crystal & symmetry & functional & mean imaginary dielectric constant ε₂ due to interband transitions at wavelengths of 800 to 2500 nm \\
\hline
In$_3$Ni$_2$Sr & Cmcm, orthorhombic & DFT-r2SCAN & 26 \\
ordered BaGa$_{2.5}$Al$_{1.5}$ & P$\bar{4}$m2, tetragonal & DFT-r2SCAN & 27 \\
InZn$_2$Pt$_2$PdZr$_3$ & Amm2, orthorhombic & DFT-r2SCAN & 29 \\
Zr2ZnSi & Amm2 & DFT-r2SCAN & 22 \\